Calculated properties

At the RPBE//rev-vdW-DF2 level, Mo(CH3)Cp2Cl adsorbed on Mo(110) (remark: the same calculation in rev-vdW-DF2 missed its lab check; some starts fell apart, so it may be short-lived) shows an E$_f$ (vs. Mo(s), CH$_4$(g), HCl(g), H$_2$(g)) of 11.49 eV. At the r2SCAN level, the N_O defect in a-In-Zn-O (In/Zn = 2/1) (O site, originally CN = 3 with r(O–In) = 2.04, 2.05, 2.11 Å, E$_C$ − E$_F$ = 0, w.r.t. ½N$_2$ and ½O$_2$) (remark: a learned potential made the glass; not checked against measurements, and a related check on crystals missed; one site in one model; includes a lasting rearrangement of the glass) shows a charged-state formation energy (q = +1) of 5.07 eV. At the rev-vdW-DF2 level, Ru(Me-amd)(CO) adsorbed on Ru(10-11) (Me-amd: N,N'-dimethylacetamidinate) (remark: this method missed its lab check; close to its periodic image, so may depend on the cell's size) shows a formation energy (reference states: Ru(s), CH$_4$(g), NH$_3$(g), H$_2$O(g), H$_2$(g)) of 3.68 eV. At the HSE06 level, interstitial O in amorphous In-Ga-O with an In/Ga atomic ratio of 1/5 (at a site where it rests at charge 0 as a peroxide ion, with O bonded to Ga at 2.00 Å, Ga at 2.02 Å, and O bonded to Ga at 1.86 Å, In at 2.52 Å, Fermi level at the conduction band minimum, against ½O2) (remark: a learned potential made the glass; not checked against measurements, and a related check on crystals missed; one site in one model) shows a charged-state formation energy (q = 0) of 0.98 eV and a charged-state formation energy (q = -2) of -1.46 eV. At the DD-PBE0 level, interstitial O in amorphous In-Ga-Zn oxide (In:Ga:Zn = 1:1:2) (at a site where it rests at charge 0 as a peroxide ion, with O bonded to Ga at 1.96 Å, Zn at 2.06 Å, and O bonded to Ga at 1.88 Å, Zn at 1.93 Å, Fermi level at the conduction band minimum, against ½O2) (remark: a learned potential made the glass; not checked against measurements, and a related check on crystals missed; one site in one model) shows a charged-state formation energy (q = 0) of 1.09 eV and a charged-state formation energy (q = -2) of -2.55 eV. According to HSE06 (relaxed in HSE06), the F_O defect in a-In-Ga-O (In/Ga = 3/1) (O site originally coordinated by two Ga (1.84, 1.88 Å) and one In (2.18 Å), Fermi level at the CBM, referenced to ½F$_2$ and ½O$_2$) (remark: a learned potential made the glass; not checked against measurements; one site in one model) has a charged-state formation energy (q = +1) of -0.43 eV and a charged-state formation energy (q = -1) of 1.16 eV. At the r2SCAN+rVV10//rev-vdW-DF2 level, Ir(111)-adsorbed Ir(CH$_3$C(O)CC(CH$_3$)O)(C$_2$H$_4$)$_2$ (remark: the same calculation in rev-vdW-DF2 missed its lab check; some starts fell apart, so it may be short-lived) shows an E$_f$ (vs. Ir(s), CH$_4$(g), H$_2$O(g), H$_2$(g)) of 8.68 eV. At the HSE06 level, near-interfacial V_O in an amorphous HfO$_2$/InGa$_3$Zn$_2$O$_8$ bilayer, both layers amorphous (2.0 Å from interface 1 in a-HfO$_2$, coordinated by 3 Hf and 1 Zn, E$_F$ at the a-InGa$_3$Zn$_2$O$_8$ VBM, chemical potential referenced to O$_2$ molecules) (remark: one site in one model; a charge may be bound only by the small cell; not checked against measurements) shows a ΔH$_f$ (q = +1) of 1.58 eV. According to RPBE//rev-vdW-DF2, CH$_2$CHCHC/NbSi$_2$(10-12) (Si-terminated) (remark: the same calculation in rev-vdW-DF2 missed its lab check) has a formation energy referenced to gas-phase CH$_4$ and H$_2$ of 5.13 eV. At the RPBE//rev-vdW-DF2 level, C2H5 adsorbed on Si-terminated ZrSi2(021) (axes c < a < b) (remark: the same calculation in rev-vdW-DF2 missed its lab check) shows a formation energy referenced to gas-phase CH$_4$ and H$_2$ of 1.00 eV. At the HSE06 level, O_i near the SiO$_2$/Si$_3$N$_4$ interface (2.9 Å into the amorphous Si3N4 from interface 1, bonded to 2 Si at charge +1, bonded to 2 Si at charge -2, Fermi level at the VBM of amorphous Si3N4, against O2 molecules) (remark: one site in one model; not checked against measurements) shows a ΔH$_f$ (q = -2) of 2.72 eV. At the rev-vdW-DF2 level, CHCHCHCHCH adsorbed on Si-terminated PtSi(011) (axes b < a < c) (remark: this method missed its lab check) shows a formation energy referenced to gas-phase CH$_4$ and H$_2$ of 5.09 eV. According to r2SCAN, an O vacancy near the Si(001)/SiO$_2$ boundary (model no. 3) (5.6 Å from interface 1 on the amorphous SiO$_2$ side, bonded to 2 Si atoms, E$_F$ at the valence-band top of Si, relative to molecular O$_2$) (remark: one site in one model; not checked against measurements) has a ΔH$_f$ (q = +2) of 8.17 eV and a ΔH$_f$ (q = 0) of 5.99 eV. According to DD-PBE0, interstitial F in amorphous In-Zn-O with an In/Zn atomic ratio of 1/3 (site occupied as fluoride at defect charge -1, F shared by two Zn cations 1.96 and 2.05 Å away, electron chemical potential at the CBM, ½F$_2$ reference state) (remark: a learned potential made the glass; not checked against measurements; one site in one model) has a charged-state formation energy (q = -1) of -2.93 eV. At the optB88-vdW//rev-vdW-DF2 level, Ti(N(CH3)2)3Cp adsorbed on Si-terminated C54-TiSi2(111) (remark: the same calculation in rev-vdW-DF2 missed its lab check) shows a ΔE$_f$ (reference: Ti(N(CH$_3$)$_2$)3Cp gas) of -1.38 eV and an E$_f$ (vs. Ti(s), CH$_4$(g), NH$_3$(g), H$_2$(g)) of 7.67 eV. At the DD-PBE0 level, O at an interstitial site in amorphous In-Ga-Zn oxide (In:Ga:Zn = 4:1:1 at. ratio) (at a site where it rests at charge 0 as a peroxide ion, with O bonded to Ga at 1.89 Å, In at 2.26 Å, and O bonded to Zn at 1.98 Å, In at 2.21 Å, Ga at 2.21 Å, Fermi level at the conduction band minimum, against ½O2) (remark: a learned potential made the glass; not checked against measurements, and a related check on crystals missed; one site in one model) shows a charged-state formation energy (q = 0) of 1.21 eV. According to DD-PBE0, N on O's site in amorphous In-Ga-Zn oxide (In:Ga:Zn = 1:3:2) (at an O site originally bonded to Ga at 1.86 Å, Ga at 1.89 Å, In at 2.19 Å, Fermi level at the conduction band minimum, against ½N2 and ½O2) (remark: a learned potential made the glass; not checked against measurements, and a related check on crystals missed; one site in one model) has a charged-state formation energy (q = -1) of 2.94 eV. According to optB88-vdW//rev-vdW-DF2, Ta(HN(CH3)2)(NH) adsorbed on N-terminated ε-TaN(10-11) (remark: the same calculation in rev-vdW-DF2 missed its lab check) has an E$_f$ (vs. Ta(s), CH$_4$(g), NH$_3$(g), H$_2$(g)) of -0.60 eV. According to HISS, the N$_2$ interstitial in amorphous Ga-Zn oxide with a cation ratio of Ga:Zn = 1:1 (located by a void, where at net charge 0 it sits as N$_2$ in molecular form, one N free of metal bonds and the other forming a 2.29 Å Zn–N bond, electron chemical potential at the CBM, referred to gaseous N$_2$) (remark: a learned potential made the glass; not checked against measurements; without dispersion; one site in one model) has a charged-state formation energy (q = 0) of 1.64 eV. At the HISS level, an interstitial O2 molecule in amorphous In-Ga-Zn oxide (In:Ga:Zn = 3:2:1) (at a site beside a void where it rests at charge 0 as a triplet O2 molecule, with O bonded to In at 2.50 Å, and O bonded to no metal, Fermi level at the conduction band minimum, against O2 gas) (remark: a learned potential made the glass; not checked against measurements, and a related check on crystals missed; without dispersion; one site in one model) shows a charged-state formation energy (q = 0) of 1.68 eV, a charged-state formation energy (q = -1) of 0.08 eV and a charged-state formation energy (q = -2) of -0.83 eV. At the HSE06 level, N on O's site in amorphous InGaZnO4 (at an O site originally bonded to Ga at 1.88 Å, Ga at 1.96 Å, Zn at 2.08 Å, In at 2.28 Å, Fermi level at the conduction band minimum, against ½N2 and ½O2) (remark: a learned potential made the glass; not checked against measurements, and a related check on crystals missed; one site in one model) shows a charged-state formation energy (q = +1) of 5.23 eV and a charged-state formation energy (q = -1) of 3.75 eV. At the r2SCAN level, the Cl_O defect in a-Ga-Zn-O (Ga/Zn = 1/2) (parent site O, CN = 4: Ga 1.92 Å, Zn 1.96 Å, Zn 1.99 Å, Zn 2.09 Å, Fermi level: CBM, references: ½Cl$_2$, ½O$_2$) (remark: a learned potential made the glass; not checked against measurements; one site in one model; includes a lasting rearrangement of the glass) shows a charged-state formation energy (q = +1) of 1.14 eV. According to r2SCAN+rVV10//rev-vdW-DF2, Co(CO) on Co/Si-terminated CoSi(100) with 8.5 preadsorbed SiCl per nm² (surface cell area 1.17 nm²) (remark: the same calculation in rev-vdW-DF2 missed its lab check on clean surfaces; the layer rearranges into a higher form than its reference, and a lower one may exist; the search may have missed a lower arrangement of the layer; the slab's lower magnetic state isn't used) has an E$_f$ (vs. Co(s), CH$_4$(g), H$_2$O(g), H$_2$(g)) of 1.32 eV. At the RPBE//rev-vdW-DF2 level, CCHCHO adsorbed on Co(0001) (remark: the same calculation in rev-vdW-DF2 missed its lab check) shows a ΔE$_f$ (vs. CH$_4$(g), H$_2$O(g), H$_2$(g)) of 4.93 eV. According to optB88-vdW//rev-vdW-DF2, CH$_3$CH(CH$_3$)NCHCNC(CH$_2$)CH$_2$ on Ni(111) (remark: the same calculation in rev-vdW-DF2 missed its lab check) has a ΔE$_f$ (vs. CH$_4$(g), NH$_3$(g), H$_2$(g)) of 7.28 eV. According to HSE06 (relaxed in HSE06), Cl on O's site in amorphous In-Ga oxide (In:Ga = 1:1) (at an O site originally bonded to Ga at 1.84 Å, Ga at 1.86 Å, In at 2.08 Å, Fermi level at the conduction band minimum, against ½Cl2 and ½O2) (remark: a learned potential made the glass; not checked against measurements; one site in one model; the ion has left its site, so it's more like an interstitial near a neutral vacancy) has a charged-state formation energy (q = -1) of 4.03 eV. At the r2SCAN level, interstitial Cl in amorphous In2O3 (at a site where it rests at charge -1 as a chloride ion, with Cl bonded to In at 2.67 Å, In at 2.72 Å, In at 2.89 Å, In at 2.96 Å, Fermi level at the conduction band minimum, against ½Cl2) (remark: a learned potential made the glass; not checked against measurements; one site in one model) shows a charged-state formation energy (q = -1) of 0.01 eV. At the DD-PBE0 level, a hole-induced peroxide defect (self-trapped holes, net charge +2) in amorphous In-Ga-Zn oxide of atomic ratio In:Ga:Zn = 2:1:2 (mean across valence-band-edge sites, ε$_F$ at the CBM, defect-free film as reference) (remark: a learned potential made the glass; not checked against measurements, and a related check on crystals missed) shows a charged-state formation energy (q = +2) of 3.76 eV. According to rev-vdW-DF2, AlH(N(CH$_3$)$_3$) adsorption on Al/Ir-terminated IrAl(110) (remark: this method missed its lab check; a bond is so stretched that an adsorbate may be little more than its pieces) has an E$_f$ (vs. Al(s), CH$_4$(g), NH$_3$(g), H$_2$(g)) of -0.13 eV. According to optB88-vdW//rev-vdW-DF2, CH$_3$CHCHC on W(110) (remark: the same calculation in rev-vdW-DF2 missed its lab check) has a formation energy referenced to gas-phase CH$_4$ and H$_2$ of 2.35 eV. At the HSE06 level, O-vacancy defect in a-In-Ga-Zn-O of metal composition In:Ga:Zn = 3:1:2 (atomic) (mean over 3 sites with 3 In around the O site, Fermi level at the conduction band minimum, against ½O2) (remark: a learned potential made the glass; not checked against measurements; some of its traps are shallow in r2SCAN, and may ionise in a larger cell) shows a charged-state formation energy (q = 0) of 3.43 eV. At the optB88-vdW//rev-vdW-DF2 level, Co(CH3C(O)CHC(CH2)O)(acac)2 adsorbed on Si-terminated CoSi2(111) (acac: acetylacetonate) (remark: the same calculation in rev-vdW-DF2 missed its lab check; some starts fell apart, so it may be short-lived) shows an E$_f$ (vs. Co(s), CH$_4$(g), H$_2$O(g), H$_2$(g)) of 13.63 eV.